TaNbO5 (Pm), N substituting for O (next to 2 Ta), 1 in 20 by DFT-r2SCAN → total spin moment ms of the cell 1 μB, highest spin magnetic moment among all atomic sites 0.628 μB
triclinic ordered HfSnSe1.5S2.5 (P1), nitrogen on the sulfur site (N_S) (site 1 of 5), 1-in-10 replacement by DFT-PBE (remark: doubtful) → total spin moment ms of the cell 0.260 μB, highest spin magnetic moment among all atomic sites 0.090 μB
SrCaTi2O6 (I-42m), neutral Ti vacancy, 40-atom cell by DFT-r2SCAN → total spin moment ms of the cell 3.998 μB, highest spin magnetic moment among all atomic sites 0.407 μB
LaYAl2O6 (Imm2), neutral Y vacancy, 40-atom cell by LAK → total spin moment ms of the cell 3 μB, highest spin magnetic moment among all atomic sites 0.419 μB
WMoSeTe3 (P3m1), neutral Se-on-W antisite, 24-atom cell by DFT (LDA) (remark: doubtful) → total spin moment ms of the cell 0.213 μB, highest spin magnetic moment among all atomic sites 0.073 μB
HT-lithium cobalt dioxide, fluorine on the oxygen site (F_O), 1-in-14 replacement by DFT-PBE → total spin moment ms of the cell 1 μB, highest spin magnetic moment among all atomic sites 0.280 μB
monoclinic dialuminum triselenide (Cc), antimony on the selenium site (Sb_Se) (site 1 of 3), 16.7% Sb-doped by r²SCAN+rVV10 (remark: doubtful) → total spin moment ms of the cell 1 μB
B3 zinc monoxide, nitrogen on the oxygen site (N_O), 3.7% N-doped by DFT-r2SCAN → total spin moment ms of the cell 1 μB, highest spin magnetic moment among all atomic sites 0.305 μB
orthorhombic K3TaNb2O9 (Amm2), neutral hydrogen interstitial defect (H_i), 30-atom simulation cell by DFT-r2SCAN (remark: doubtful) → total spin moment ms of the cell 0.186 μB, highest spin magnetic moment among all atomic sites 0.037 μB
Ga2AlN3 (Cm), neutral N vacancy (site 6 of 6), 36-atom cell by r²SCAN+D4 → total spin moment ms of the cell 1 μB, highest spin magnetic moment among all atomic sites 0.069 μB
monoclinic ordered KTa0.5Nb0.5O3 (Pm), neutral missing oxygen atom (v_O) (site 5 of 5), 30-atom simulation cell by BLYP (remark: doubtful) → total spin moment ms of the cell 0.116 μB, highest spin magnetic moment among all atomic sites 0.039 μB
orthorhombic KAgO2 (Cmcm), strontium on the potassium site (Sr_K), 25% Sr-doped by DFT-r2SCAN → total spin moment ms of the cell 0.999 μB, highest spin magnetic moment among all atomic sites 0.208 μB
monoclinic zinc monosulfide (Cm), neutral missing zinc atom (v_Zn) (site 5 of 5), 30-atom simulation cell by DFT-PBE (remark: doubtful) → total spin moment ms of the cell 0.461 μB, highest spin magnetic moment among all atomic sites 0.071 μB
trigonal ZrSn3Se8 (P-3m1), iodine on the selenium site (I_Se) (next to 3 Sn), 6.25% I-doped by revTPSS (remark: doubtful) → total spin moment ms of the cell 0.000 μB, highest spin magnetic moment among all atomic sites 0.000 μB
cubic barium metastannate (Pm-3m), neutral missing tin atom (v_Sn), 35-atom simulation cell by DFT-r2SCAN → total spin moment ms of the cell 4 μB, highest spin magnetic moment among all atomic sites 0.420 μB
cubic VNiSi (F-43m), tantalum on the vanadium site (Ta_V), 1-in-8 replacement by DFT-PBE → total spin moment ms of the cell 7.295 μB, highest spin magnetic moment among all atomic sites 1.199 μB